Crystal & System & Theory & Remark & Arrhenius activation energy of the surface reaction starting from the adsorbed state at 250 °C [eV] & log k (base 10, k in s⁻¹) for the surface reaction from the adsorbed state at 250 °C & log10 of the rate constant of the reverse reaction in s⁻¹ at 250 °C & lg of the reactive collision probability at the surface at 250 °C \\
\hline
amorphous SiO2 surface bearing 4.1 OH groups per nm² & reaction O-H* + Mo(NtBu)2(NMe2)2 → O-Mo(NtBu)2(NMe2)* + HNMe2 (Mo(NtBu)2(NMe2)2 = bis(tert-butylimido)bis(dimethylamido)molybdenum) at a full inhibitor layer of (dimethylamino)trimethylsilane (bound by SiMe3(NMe2) + H* → SiC3H9* + C2H7N; 2.8 per nm²), 10 Pa gas pressure, 1.45 nm² cell & transition-state theory on HSE06-D3(BJ)//r²SCAN+rVV10 & not checked against measurements; one patch of a glass that a learned potential made; the slab has a lower form; with estimated vibrations & 2.32 & -14.5 & 11.5 & -28.3 \\